Calculated properties

[r²SCAN] amorphous In-Ga-Zn oxide (In:Ga:Zn = 2:3:1), O atom (bonded to 2 In, 1 Ga and 1 Zn; 2.69 Å from the defect) at an O vacancy holding one H (charge -1; as H on metal; the missing O was bonded to 1 In, 1 Ga and 1 Zn; nearest metals In at 1.8 Å, Zn at 2.1 Å, Ga at 2.3 Å, In at 3.2 Å and In at 3.3 Å) (remark: such values missed their lab check; a learned potential made the glass; it may ionize in a larger cell; metals trap two of the electrons, and in HSE06 such forms are almost never as stable as charge +1; includes a lasting rearrangement of the glass): ¹⁷O quadrupole coupling constant (C_Q) = -2.50 MHz, electric field gradient asymmetry parameter = 0.21
[HSE06] bixbyite In2O3, Be at the In position (Be_In), charge +1, spin 1, on the In site with 6 O at a mean 2.19 Å, about C1 symmetry, nucleus: In with 6 O at 2.11 to 2.20 Å, 2.17 Å from the atom with the most spin (remark: a lower, rearranged state exists; the isotropic part lacks core polarization): smallest-magnitude principal value of the ¹¹⁵In hyperfine tensor = -57.7 MHz, principal ¹¹⁵In hyperfine coupling constant of intermediate magnitude = -58.8 MHz, largest-magnitude principal value of the ¹¹⁵In hyperfine tensor = -63.6 MHz
[r2SCAN+rVV10] hydrogen-passivated Ge(100)-2×1 surface with one hydrogen atom on each dimer atom, etch step (*Ge)2(*GeH)Ge(CH3) + H2O(g) → (*Ge)2Ge(CH3)(OH) + *GeH2 (H2O breaking the Ge-Ge dimer bond), simulation cell of 1.28 nm² (remark: so low a frequency is only rough): lower limit for the imaginary reaction-coordinate frequency of the activated complex = 151 cm^-1
[HSE06 (relaxed in HSE06) + transition-state theory with r2SCAN prefactors] interstitial H2 in an amorphous In–Ga–Zn oxide with atomic ratio In:Ga:Zn = 1:4:1, mean over sites beside voids (remark: a learned potential made the glass; not checked against measurements): log10 of the lowest-barrier hop rate per second for H2 migration, charge 0, at 100 °C = -2.5, log10 of the lowest-barrier hop rate per second for H2 migration, charge 0, at 250 °C = 1.8, log10 of the lowest-barrier hop rate per second for H2 migration, charge 0, at 400 °C = 4.2